With r2SCAN, we obtain for an Ag atom inserted into amorphous Si4O5N2 (Fermi level at mid-gap) (remark: not checked against measurements; a learned potential made the glass; charge or spin leaves the guest in some cells) a q of the most stable charge state of 0.00 e. With r2SCAN, we obtain for an interstitial Y impurity in a-Si:H with hydrogen concentration of 10 at.% (Fermi level at mid-gap) (remark: not checked against measurements; a learned potential made the glass) a q of the most stable charge state of 1 e. Calculations on an Ga atom inserted into amorphous WO3 (Fermi level at mid-gap) with r2SCAN (remark: not checked against measurements; a learned potential made the glass) yield a q of the most stable charge state of 3 e. Calculations on interstitial Na at the 90° Shockley partial in C (Fd-3m) (Burgers vector 1/6⟨112⟩, line along ⟨110⟩, glide plane (111), core structure: glide set, with the double-period reconstruction, one defect per 10.1 Å of line) with HSE06 on r2SCAN geometries (remark: not checked against measurements) yield a thermodynamically stable defect charge state at the core, midgap Fermi level of 0.00 e, a most stable charge state in the bulk with the Fermi level at mid-gap of 1 e, a +1/0 charge-state transition energy at the dislocation core, referenced to the bulk valence band edge of 2.48 eV, a 0/-1 charge-state transition energy at the dislocation core, referenced to the bulk valence band edge of 3.79 eV, a -1/-2 charge-state transition energy at the dislocation core, referenced to the bulk valence band edge of 4.33 eV and a charge transition level ε(+1/0) in the bulk, relative to the VBM of 3.85 eV. With PBEsol on r2SCAN geometries, we obtain for an Nb atom inserted into amorphous InGaZnO4 (Fermi level at mid-gap) (remark: not checked against measurements; a learned potential made the glass; the cell was lower at charge +4, which isn't counted) a q of the most stable charge state of 5 e. With HSE06 on r2SCAN geometries, we obtain for amorphous SiOCN with 11% H and one added Mg atom (Fermi level at mid-gap) (remark: not checked against measurements; the glass is a bond-switching model; no lower charge was tried) a q of the most stable charge state of 0.00 e. Calculations on an extra Co atom in amorphous GeO2 (Fermi level at mid-gap) with r2SCAN+rVV10 on r2SCAN geometries (remark: not checked against measurements; a learned potential made the glass) yield a q of the most stable charge state of 2 e. With HSE06 on r2SCAN geometries, we obtain for Sb on Al's site at the Al core of the 30° Shockley partial in AlSb (F-43m) (Burgers vector 1/6⟨112⟩, line along ⟨110⟩, glide plane (111), core structure: glide set, with its core atoms paired along the line, one defect per 17.5 Å of line) (remark: not checked against measurements) a thermodynamically stable defect charge state at the core, midgap Fermi level of 1 e, a most stable charge state in the bulk with the Fermi level at mid-gap of 1 e, a charge transition level ε(+2/+1) in the bulk, relative to the VBM of 0.52 eV, a charge transition level ε(+1/0) in the bulk, relative to the VBM of 0.91 eV and a charge transition level ε(0/-2) in the bulk, relative to the VBM of 1.73 eV. Calculations on N on B's site at the perfect screw dislocation in BN (F-43m) (Burgers vector 1/2⟨110⟩, line along ⟨110⟩, lowest core structure found, one defect per 10.2 Å of line) with HSE06 on r2SCAN geometries (remark: not checked against measurements) yield a thermodynamically stable defect charge state at the core, midgap Fermi level of -1 e, a most stable charge state in the bulk with the Fermi level at mid-gap of 0.00 e, a 0/-1 charge-state transition energy at the dislocation core, referenced to the bulk valence band edge of 2.71 eV, a -1/-2 charge-state transition energy at the dislocation core, referenced to the bulk valence band edge of 4.07 eV, a charge transition level ε(+2/+1) in the bulk, relative to the VBM of 1.44 eV and a charge transition level ε(+1/0) in the bulk, relative to the VBM of 2.81 eV. Calculations on an Ti atom inserted into amorphous SiO2 (Fermi level at mid-gap) with r2SCAN+rVV10 on r2SCAN geometries (remark: not checked against measurements; a learned potential made the glass) yield a q of the most stable charge state of 1 e. Calculations on an Rh atom inserted into amorphous MgAl2O4 (Fermi level at mid-gap) with PBEsol on r2SCAN geometries (remark: not checked against measurements; a learned potential made the glass) yield a q of the most stable charge state of 0.00 e. With HSE06 on r2SCAN geometries, we obtain for Zr on Si's site at the 90° Shockley partial in Si (Fd-3m) (Burgers vector 1/6⟨112⟩, line along ⟨110⟩, glide plane (111), core structure: glide set, with the single-period reconstruction, one defect per 15.4 Å of line) (remark: not checked against measurements) a thermodynamically stable defect charge state at the core, midgap Fermi level of 0.00 e, a most stable charge state in the bulk with the Fermi level at mid-gap of 0.00 e and a 0/-2 charge-state transition energy at the dislocation core, referenced to the bulk valence band edge of 0.90 eV.